Compound, Symmetry, Method, Bulk modulus K [GPa]
Ti2N2O, "Cmc2_1, orthorhombic", GGA-PBEsol, 104
Sr6Bi3I2Br, "C2/m, monoclinic", GGA-PBEsol, 23